Relaxed structures from a DFT study of the recoil ejection of Cl from the surface of hydroxylated monoclinic HfO2(-111), with 2.3 terminal OH and 2.3 bridging OH per nm², then modified (added HCl: 0.8 per nm²)

They can include metastable forms, forms that only their symmetry keeps from distorting, and reference structures, such as a clean host or a free molecule. Many lattices were held, and may come from another functional. Learned potentials proposed many of the starting structures, and made any amorphous part.

A slab (1 Cl, 13 H, 36 Hf and 78 O atoms), relaxed in r2SCAN with the first 45 atoms held:
128
Lattice="11.8704 0 0 -4.9449 11.0328 0 0 0 25.7" pbc="T T F"
H 5.751 0.775 2.004
H 0.148 4.439 2
H 6.411 8.122 2.001
O 6.536 0.742 2.556
O 0.933 4.409 2.553
O 7.196 8.091 2.554
H 7.313 2.317 2.789
H 1.708 5.995 2.787
H -3.897 9.674 2.787
O 7.827 3.063 3.194
O 2.221 6.74 3.193
O -3.384 10.418 3.194
O 10.59 0.437 3.717
O 4.985 4.115 3.717
O -0.62 7.793 3.717
O 4.18 0.523 3.891
O -1.425 4.201 3.891
O 4.84 7.878 3.891
O 1.743 1.992 4.309
Hf 9.5 2.307 4.263
O 8.008 5.67 4.308
Hf 3.895 5.984 4.263
O 2.403 9.348 4.307
Hf -1.71 9.662 4.263
Hf 6.26 0.164 4.485
O 8.253 0.694 4.528
Hf 3.756 2.563 4.468
Hf 0.655 3.841 4.484
O 2.648 4.372 4.528
Hf -1.849 6.241 4.467
Hf 6.92 7.519 4.484
O -2.957 8.05 4.527
Hf 4.416 9.918 4.467
Hf 0.508 0.409 4.787
Hf 6.774 4.087 4.787
Hf 1.168 7.764 4.787
O 5.817 2.115 5.188
O 0.213 5.793 5.187
O 6.478 9.47 5.187
O -0.555 2.245 5.378
O 5.71 5.923 5.378
O 0.105 9.6 5.378
O 8.502 3.201 5.729
O 2.897 6.879 5.728
O -2.708 10.556 5.728
O 3.706 2.767 6.432
O -1.893 6.447 6.435
O 4.364 10.14 6.423
O 6.608 0.155 6.79
O 1.015 3.843 6.821
O 7.275 7.493 6.788
O 0.201 0.312 6.939
O 6.467 3.982 6.934
O 0.867 7.646 6.934
Hf 5.484 1.982 7.31
Hf -0.124 5.654 7.283
Hf 6.155 9.341 7.282
Hf 5.988 5.951 7.543
Hf 0.386 9.636 7.533
O 4.221 0.402 7.597
Hf -0.271 2.299 7.604
O -1.385 4.093 7.584
O 4.883 7.767 7.555
O 9.635 1.689 7.713
O 4.005 5.359 7.695
Hf 2.928 7.198 7.72
O -1.583 9.024 7.683
Hf -2.703 10.84 7.746
Hf 8.524 3.498 7.755
Hf 8.361 0.121 7.968
Hf 2.795 3.751 7.994
Hf -2.851 7.475 7.977
O 1.767 1.782 8.348
O 8.022 5.472 8.347
O 2.424 9.158 8.315
O 7.249 1.96 8.487
O 1.628 5.635 8.546
O -3.985 9.305 8.467
O 5.18 10.326 8.829
O 4.532 2.95 8.863
O -1.038 6.634 8.87
O -0.241 2.635 9.633
O 5.946 6.237 9.568
O 0.379 9.883 9.56
O 3.222 7.248 9.848
O -2.418 10.835 9.894
O 8.837 3.546 9.952
O -3.187 7.373 10.04
O 2.454 3.66 10.099
O 3.037 11.004 10.055
Hf 1.45 1.649 10.481
Hf 7.726 5.371 10.467
Hf 2.14 9.063 10.471
Hf 1.989 5.645 10.594
Hf 7.607 1.952 10.736
O 5.594 1.39 10.772
O 6.483 3.802 10.809
Hf -1.094 6.923 10.821
O 6.246 8.727 10.761
Hf -3.637 9.26 10.807
Hf 5.14 10.562 10.783
Hf 4.471 3.174 10.911
O 0.232 0.056 10.953
Hf 4.98 7.162 11.035
O 0.949 7.462 10.972
Hf -0.613 10.82 11.007
O 0.092 5.117 11.09
Hf -1.288 3.507 11.24
O 9.636 1.495 11.26
O -1.538 8.916 11.407
O 3.235 1.58 11.526
O 3.844 5.349 11.501
O -2.343 5.43 11.455
O 3.905 9.019 11.552
O 0.5 2.604 12.06
O 6.632 6.35 12.09
O 1.076 10.069 12.077
H 7.151 7.083 12.52
H 1.574 10.771 12.542
O 7.97 8.668 12.727
O 7.274 1.707 12.751
H 0.469 2.361 12.992
H 5.98 2.575 13.082
O 5.128 3.142 13.057
H 8.046 1.895 13.311
H 5.395 4.038 13.319
H -3.126 8.623 13.3
Cl 9.968 3.394 13.648
